{"formula": "MoSi2", "sg": "I4/mmm, #139", "case": "cleavage along a (001) plane doped with Ta at Mo sites, C11b, Ta areal density 2.44 atoms/nm², i.e. 1 per 4 primitive cells of the cleavage plane, no net charge, cleavage between layers separated by 1.33 Å, symmetric Si termination", "xc": "r2SCAN+rVV10 on r2SCAN geometries", "remark": "not checked against measurements", "change in the relaxed work of separation per Ta atom (its segregation energy from the crystal to the new surface, negative if it embrittles) [eV]": -0.32, "relative change in the relaxed work of separation (from the pure crystal's) [%]": -2.2, "relaxed work of separation (both faces together) [J/m²]": 5.35}